At the HSE level, the O-Si pair (O_i–Si_Ga) in InGaZnO4 in P2/m, #10 (Ga and Zn ordered in rows, charge 0, spin 1/2, about C1 symmetry, nucleus: O with 2 Ga at 1.86 to 2.10 Å and 2 Zn at 1.93 to 2.01 Å, 4.61 Å from the atom with the most spin) (remark: this charge is never the stable one) shows a principal component of A(¹⁷O) with the smallest absolute value of -4.06 MHz, a ¹⁷O HFC principal value Aii (second largest in magnitude) of -4.08 MHz, a ¹⁷O principal hyperfine coupling constant (largest in magnitude) of -16.3 MHz and a core correction A1c to the ¹⁷O Fermi-contact hyperfine coupling of 3.26 MHz.
At the PBEsol ΔSCF on r2SCAN+rVV10 geometries level, a surface Al atom (bonded to 6 Ru and 3 Al, and to In of the adsorbate; 0.2 Å below the adsorbate-free surface's top heavy atom) beside intact adsorbed InMe3 on bare RuAl(110) (coverage 1.00 per nm²) (remark: its lab check passed, but had no case like this; its calibration, in a metal, may not carry over; at best metastable, as a reacted form is lower) shows a BE(Al 2p3/2) relative to the Fermi edge with single-line experimental calibration of 71.65 eV.
According to optB88-vdW//rev-vdW-DF2, the surface reaction RuH* + H* = Ru* + H2* on the (0001) facet of Ru (remark: this method puts whole depositions too far uphill) has a reaction energy for separately adsorbed reactants and products of 0.45 eV.
According to transition-state theory on r2SCAN+rVV10, the reaction [C2H2N3]* + Hf(NMe2)4 → NMe2* + [C2H2N3]Hf(NMe2)3 (Hf(NMe2)4 = tetrakis(dimethylamido)hafnium) at a full inhibitor layer of 1,2,4-triazole (bound by triazole + NH2* → C2H2N3* + NH3; 3.4 per nm²), less one molecule per cell, on a-Si3N4 slab terminated by NH2 (4.3 nm⁻²) and NH (4.3 nm⁻²) (1.16 nm² periodic slab, gas held at 10 Pa) (remark: not checked against measurements; its edge-sharing tetrahedra may be unusually reactive; one patch of a glass that a learned potential made; the slab has a lower form; with estimated vibrations) has a log10(A / s⁻¹) for the reaction from the adsorbed state at 250 °C of 13.1 and a log10 of the surface reaction rate constant relative to the adsorbed state, k in s⁻¹, T = 250 °C of -6.3.
According to r2SCAN+rVV10, Si substituting for Ni at the coincidence interface of Pnma NiSi(010) with two sheets of graphene (most stable site, one antisite atom per 1.13 nm², matched at 4:21 surface cells, rotated by 12.6°, graphene strained by 2.4% and 1%) (remark: an idealized interface, with no sites tried inside the graphene) has a nearest-neighbor Si-Ni distance from the antisite atom of 2.28 Å, a d_min(Si-Si) from the antisite atom of 2.41 Å, a net Bader charge of the antisite Si of 0.24 e and a Voronoi atomic volume of the antisite Si atom of 18.5 Å3.
At the scalar-relativistic r2SCAN level, an isolated neutral He–Al atom pair (lowest-energy spin-unrestricted solution found) shows an expectation value of the S² operator with the atoms 0.05 Å apart of 3.75, an expectation value of the S² operator with the atoms 0.07 Å apart of 3.75, an expectation value of the S² operator with the atoms 0.1 Å apart of 3.75, an expectation value of the S² operator with the atoms 0.125 Å apart of 3.75, an expectation value of the S² operator with the atoms 0.15 Å apart of 3.75 and an expectation value of the S² operator with the atoms 0.2 Å apart of 3.75.
At the binary-encounter-Bethe (BEB) theory on Hartree-Fock orbitals with an ωB97M-V threshold level, gaseous MoBr(CO)4 (name: bromotetracarbonylmolybdenum) (remark: not checked against measurements; Hartree-Fock's electronic state may differ from DFT's) shows a Maxwellian-averaged ionization rate coefficient at an electron temperature of 2 eV of 5.6e-16 m³/s, a Maxwellian-averaged ionization rate coefficient at an electron temperature of 3 eV of 4e-15 m³/s, a Maxwellian-averaged ionization rate coefficient at an electron temperature of 5 eV of 2.4e-14 m³/s and a Maxwellian-averaged ionization rate coefficient at an electron temperature of 10 eV of 1.2e-13 m³/s.
At the ωB97M-V//ωB97X-D3(BJ) level, the gas-phase ion-pair formation e⁻ + AcOnBu → CH3C(O)OCH2⁻ + nPr⁺ (rearranged) + e⁻ (parent molecule: butyl acetate) (remark: not checked against measurements) shows a thermodynamic threshold (T = 0 K) of 10.29 eV.
At the HSE level, Bi substituting for Ga (Bi_Ga) in beta-Ga2O3 (4i site, CN = 6 (O), mean d = 2.00 Å) (remark: spin-orbit coupling matters here, and is left out; a charge may not be stable; the host's gap may be too narrow) shows a (+/2+) thermodynamic transition level above the valence band edge of 2.01 eV, a (+/2+) thermodynamic transition level below the conduction band edge of 2.21 eV, a (0/+) thermodynamic transition level above the valence band edge of 2.10 eV and a (0/+) thermodynamic transition level below the conduction band edge of 2.13 eV.
At the RPBE//r2SCAN+rVV10 level, the reaction PH2* → PH* + H* (decomposition of an adsorbed fragment; the group's H moves to a surface Si atom that is two bonds from its site, and its P atom bonds to a surface Si atom that is two bonds from its site) at the two atoms of one dimer (Si-PH2 and Si-H) on otherwise clean Si(001)-2×1 at ε∥ = −3.0% (periodic surface cell, 2.22 nm²) (remark: r2SCAN+rVV10 missed its lab check on barriers; a bare dimer is flat rather than buckled in some state) shows an activation energy of 1.02 eV and a ΔE‡_rev of 1.08 eV.
According to r2SCAN-D4//ωB97X-D3(BJ), the gas-phase dissociative ionization e⁻ + MgCl(NHMe) → MgCl + NHMe⁺ (rearranged) + 2 e⁻ (remark: not checked against measurements) has a thermodynamic threshold (T = 0 K) of 9.04 eV.
At the rev-vdW-DF2 level, atomic Rh adsorbed on Si-terminated MnP-type RhSi(011) (axes b < a < c) (remark: this method missed its lab check) shows a ΔEf (reference: Rh(s)) of 0.70 eV.
At the RPBE on rescaled rev-vdW-DF2 geometries level, outward diffusion of O at the Cu(100) surface (1.7 O atoms/nm², from its most stable site up to 2.15 Å deep to that on the surface) shows an overall barrier height excluding zero-point energy of 0.03 eV.
At the r2SCAN-D4//ωB97X-D3(BJ) level, the gas-phase dissociative ionization e⁻ + SiMe2(SH) → SiMe2 + SH⁺ + 2 e⁻ (remark: not checked against measurements) shows a thermodynamic threshold (T = 0 K) of 13.51 eV.
At the optB88-vdW//r2SCAN+rVV10 level, tetrakis(dimethylamido)hafnium adsorbed on bare WC(0001), ending in W (simulation cell cross-section 0.88 nm²) (remark: not checked against measurements) shows an adsorption energy for molecular (undissociated) adsorption, negative if favorable of -3.60 eV.
At the DD-PBE0 on r2SCAN geometries level, an interstitial Mo in 42% H a-SiC:H (0 charge state, average over supercells) (remark: not checked against measurements; the glass is a bond-switching model; a saddle is unconfirmed; a lower path may be missing) shows a diffusion barrier for 10 Å of travel starting at the global-minimum site of 4.00 eV.